At the PBE level, CaCu4Ga in P-6m2 shows a minimum plasma energy ħω_p over all directions of 5.37 eV, a maximum directional plasma frequency ωp,max of 7.55 eV, a root mean square Fermi velocity of 7.98 10⁵ m/s, a resistivity–MFP product of 10.9 10⁻¹⁶ Ω m², a best-axis resistivity scaling figure of merit ρ0 × λ of 7.7 10⁻¹⁶ Ω m² and a resistivity times electron mean free path along the axis where the product is largest of 13.7 10⁻¹⁶ Ω m².
According to r2SCAN, IrLaSi2 in Cmcm has a minimum plasma energy ħω_p over all directions of 2.27 eV, a maximum directional plasma frequency ωp,max of 5.64 eV, a root mean square Fermi velocity of 5.70 10⁵ m/s, a resistivity–MFP product of 14.8 10⁻¹⁶ Ω m², a best-axis resistivity scaling figure of merit ρ0 × λ of 9.8 10⁻¹⁶ Ω m² and a resistivity times electron mean free path along the axis where the product is largest of 46.4 10⁻¹⁶ Ω m².